- GaP (#216), Ga-site Cu impurity at the Lomer edge dislocation with P core, Burgers vector 1/2⟨110⟩, line along ⟨110⟩, glide plane (001), core structure: 5/7 ring, one defect per 15.4 Å of line: HSE06 on r2SCAN geometries (remark: the same calculation in r2SCAN missed its lab check in Si; includes the potential of a charged line, which depends on the cell; the crystal between the cell's cores is strongly sheared) Eb to the dislocation (q = -2, Eb > 0 attractive) 1.38 eV, Eb to the dislocation (q = -1, Eb > 0 attractive) 0.97 eV